DFT results

r2SCAN gives calcium-ferrite-type CaCo2O4 a phononic thermal conductivity κph parallel to the crystallographic a axis at 300 K from the BTE at the r2SCAN level of 18.25 W/(m K), a b-axis κl at T = 300 K obtained by solving the BTE with the r²SCAN functional of 49.51 W/(m K), a phonon thermal conductivity along the c axis at 300 K from r2SCAN Boltzmann transport calculations of 19.22 W/(m K), a phonon mean free path at which the normalized cumulative κL reaches 0.5 (BTE with r2SCAN, T = 300 K) of 57.7 nm, a r2SCAN-BTE orientationally averaged lattice thermal conductivity at 300 K in the isotopically pure limit of 29.38 W/(m K) and a four-phonon (4ph) share of scattering among the phonons responsible for heat transport at 300 K from the Peierls–Boltzmann equation in r2SCAN of 2.6 %.
r2SCAN+rVV10 predicts that andalusite (Al2O5Si) has a phononic thermal conductivity κph parallel to the crystallographic a axis at 300 K from the BTE at the r2SCAN level of 8.10 W/(m K), a b-axis κl at T = 300 K obtained by solving the BTE with the r²SCAN functional of 14.65 W/(m K), a phonon thermal conductivity along the c axis at 300 K from r2SCAN Boltzmann transport calculations of 16.31 W/(m K), a phonon mean free path at which the normalized cumulative κL reaches 0.5 (BTE with r2SCAN, T = 300 K) of 56.8 nm, a r2SCAN-BTE orientationally averaged lattice thermal conductivity at 300 K in the isotopically pure limit of 13.08 W/(m K) and a four-phonon (4ph) share of scattering among the phonons responsible for heat transport at 300 K from the Peierls–Boltzmann equation in r2SCAN of 7.5 %. Measurements on Al2O5Si (Pnnm) find a thermal conductivity of 7.58 W/(m K) (andalusite, 293 K) and a thermal conductivity of 7.57 W/(m K) (andalusite, polycrystal, 298 K).
r2SCAN+rVV10 gives Se4SnZr (space group Imm2, no. 44) a phononic thermal conductivity κph parallel to the crystallographic a axis at 300 K from the BTE at the r2SCAN level of 5.25 W/(m K), a b-axis κl at T = 300 K obtained by solving the BTE with the r²SCAN functional of 3.15 W/(m K), a phonon thermal conductivity along the c axis at 300 K from r2SCAN Boltzmann transport calculations of 0.86 W/(m K), a phonon mean free path at which the normalized cumulative κL reaches 0.5 (BTE with r2SCAN, T = 300 K) of 29.7 nm, a r2SCAN-BTE orientationally averaged lattice thermal conductivity at 300 K in the isotopically pure limit of 3.12 W/(m K) and a four-phonon (4ph) share of scattering among the phonons responsible for heat transport at 300 K from the Peierls–Boltzmann equation in r2SCAN of 10.9 %.
r2SCAN+rVV10 predicts that rock-salt magnesium sulfide has a phononic thermal conductivity κph parallel to the crystallographic a axis at 300 K from the BTE at the r2SCAN level of 19.05 W/(m K), a b-axis κl at T = 300 K obtained by solving the BTE with the r²SCAN functional of 19.05 W/(m K), a phonon thermal conductivity along the c axis at 300 K from r2SCAN Boltzmann transport calculations of 19.05 W/(m K), a phonon mean free path at which the normalized cumulative κL reaches 0.5 (BTE with r2SCAN, T = 300 K) of 20.6 nm, a r2SCAN-BTE orientationally averaged lattice thermal conductivity at 300 K in the isotopically pure limit of 20.18 W/(m K) and a four-phonon (4ph) share of scattering among the phonons responsible for heat transport at 300 K from the Peierls–Boltzmann equation in r2SCAN of 20.3 %.
r2SCAN predicts that As2Mg2O8Ra (space group R-3, no. 148) has a phononic thermal conductivity κph parallel to the crystallographic a axis at 300 K from the BTE at the r2SCAN level of 4.44 W/(m K), a b-axis κl at T = 300 K obtained by solving the BTE with the r²SCAN functional of 4.44 W/(m K), a phonon thermal conductivity along the c axis at 300 K from r2SCAN Boltzmann transport calculations of 1.80 W/(m K), a phonon mean free path at which the normalized cumulative κL reaches 0.5 (BTE with r2SCAN, T = 300 K) of 11.7 nm, a r2SCAN-BTE orientationally averaged lattice thermal conductivity at 300 K in the isotopically pure limit of 3.58 W/(m K) and a four-phonon (4ph) share of scattering among the phonons responsible for heat transport at 300 K from the Peierls–Boltzmann equation in r2SCAN of 7.2 %.
r2SCAN predicts that Ba4O6Pd (space group R-3c, no. 167) has a phononic thermal conductivity κph parallel to the crystallographic a axis at 300 K from the BTE at the r2SCAN level of 2.66 W/(m K), a b-axis κl at T = 300 K obtained by solving the BTE with the r²SCAN functional of 2.66 W/(m K), a phonon thermal conductivity along the c axis at 300 K from r2SCAN Boltzmann transport calculations of 3.27 W/(m K), a phonon mean free path at which the normalized cumulative κL reaches 0.5 (BTE with r2SCAN, T = 300 K) of 20.9 nm, a r2SCAN-BTE orientationally averaged lattice thermal conductivity at 300 K in the isotopically pure limit of 2.88 W/(m K) and a four-phonon (4ph) share of scattering among the phonons responsible for heat transport at 300 K from the Peierls–Boltzmann equation in r2SCAN of 4.9 %.
r2SCAN gives AlCuHg2Se4 (space group I-4, no. 82) a phononic thermal conductivity κph parallel to the crystallographic a axis at 300 K from the BTE at the r2SCAN level of 0.80 W/(m K), a b-axis κl at T = 300 K obtained by solving the BTE with the r²SCAN functional of 0.80 W/(m K), a phonon thermal conductivity along the c axis at 300 K from r2SCAN Boltzmann transport calculations of 0.81 W/(m K), a phonon mean free path at which the normalized cumulative κL reaches 0.5 (BTE with r2SCAN, T = 300 K) of 60.0 nm, a r2SCAN-BTE orientationally averaged lattice thermal conductivity at 300 K in the isotopically pure limit of 0.81 W/(m K) and a four-phonon (4ph) share of scattering among the phonons responsible for heat transport at 300 K from the Peierls–Boltzmann equation in r2SCAN of 31.5 %.
r2SCAN gives In3S6Sc (space group R3, no. 146) a phononic thermal conductivity κph parallel to the crystallographic a axis at 300 K from the BTE at the r2SCAN level of 2.61 W/(m K), a b-axis κl at T = 300 K obtained by solving the BTE with the r²SCAN functional of 2.61 W/(m K), a phonon thermal conductivity along the c axis at 300 K from r2SCAN Boltzmann transport calculations of 3.11 W/(m K), a phonon mean free path at which the normalized cumulative κL reaches 0.5 (BTE with r2SCAN, T = 300 K) of 56.1 nm, a r2SCAN-BTE orientationally averaged lattice thermal conductivity at 300 K in the isotopically pure limit of 2.78 W/(m K) and a four-phonon (4ph) share of scattering among the phonons responsible for heat transport at 300 K from the Peierls–Boltzmann equation in r2SCAN of 6.8 %.
r2SCAN+rVV10 gives BiIrS (space group P213) a phononic thermal conductivity κph parallel to the crystallographic a axis at 300 K from the BTE at the r2SCAN level of 18.72 W/(m K), a b-axis κl at T = 300 K obtained by solving the BTE with the r²SCAN functional of 18.72 W/(m K), a phonon thermal conductivity along the c axis at 300 K from r2SCAN Boltzmann transport calculations of 18.72 W/(m K), a phonon mean free path at which the normalized cumulative κL reaches 0.5 (BTE with r2SCAN, T = 300 K) of 175.6 nm, a r2SCAN-BTE orientationally averaged lattice thermal conductivity at 300 K in the isotopically pure limit of 18.85 W/(m K) and a four-phonon (4ph) share of scattering among the phonons responsible for heat transport at 300 K from the Peierls–Boltzmann equation in r2SCAN of 5.4 %.
r2SCAN predicts that CuZn2GaTe4 (space group I-42m) has a phononic thermal conductivity κph parallel to the crystallographic a axis at 300 K from the BTE at the r2SCAN level of 12.27 W/(m K), a b-axis κl at T = 300 K obtained by solving the BTE with the r²SCAN functional of 12.27 W/(m K), a phonon thermal conductivity along the c axis at 300 K from r2SCAN Boltzmann transport calculations of 12.13 W/(m K), a phonon mean free path at which the normalized cumulative κL reaches 0.5 (BTE with r2SCAN, T = 300 K) of 183.9 nm, a r2SCAN-BTE orientationally averaged lattice thermal conductivity at 300 K in the isotopically pure limit of 12.53 W/(m K) and a four-phonon (4ph) share of scattering among the phonons responsible for heat transport at 300 K from the Peierls–Boltzmann equation in r2SCAN of 15.0 %.
r2SCAN predicts that YAl3N4 (space group Cm) has a phononic thermal conductivity κph parallel to the crystallographic a axis at 300 K from the BTE at the r2SCAN level of 22.96 W/(m K), a b-axis κl at T = 300 K obtained by solving the BTE with the r²SCAN functional of 43.20 W/(m K), a phonon thermal conductivity along the c axis at 300 K from r2SCAN Boltzmann transport calculations of 20.48 W/(m K), a phonon mean free path at which the normalized cumulative κL reaches 0.5 (BTE with r2SCAN, T = 300 K) of 58.4 nm, a r2SCAN-BTE orientationally averaged lattice thermal conductivity at 300 K in the isotopically pure limit of 28.45 W/(m K) and a four-phonon (4ph) share of scattering among the phonons responsible for heat transport at 300 K from the Peierls–Boltzmann equation in r2SCAN of 2.0 %.
r2SCAN predicts that zinc-blende GaP (space group F-43m) has a phononic thermal conductivity κph parallel to the crystallographic a axis at 300 K from the BTE at the r2SCAN level of 101.94 W/(m K), a b-axis κl at T = 300 K obtained by solving the BTE with the r²SCAN functional of 101.94 W/(m K), a phonon thermal conductivity along the c axis at 300 K from r2SCAN Boltzmann transport calculations of 101.94 W/(m K), a phonon mean free path at which the normalized cumulative κL reaches 0.5 (BTE with r2SCAN, T = 300 K) of 726.3 nm, a r2SCAN-BTE orientationally averaged lattice thermal conductivity at 300 K in the isotopically pure limit of 112.81 W/(m K) and a four-phonon (4ph) share of scattering among the phonons responsible for heat transport at 300 K from the Peierls–Boltzmann equation in r2SCAN of 14.9 %. Experimentally, it has a thermal conductivity of 0.8 W/(cm K) and a thermal conductivity of 0.77 W/(cm K) (300 K, n-type).